RPBE on rescaled rev-vdW-DF2 geometries run on subsurface O interstitial at the Si-terminated PtSi(011) surface, axes b < a < c, 1.3 O atoms/nm², most stable site 2.37 to 4.73 Å deep (remark: the same calculation in rev-vdW-DF2 missed its lab check on pure metals; reference state: metastable, as a structure with a displaced host atom lies lower) finished: E_rel with respect to O_ads = 2.34 eV